{"compound": "wolframite-type ScNbO4", "space_group": "P2/c", "system": "Se substituting for O (next to 1 Nb and 2 Sc), 1 in 16", "method": "r2SCAN", "substitutional energy [eV]": 5.54}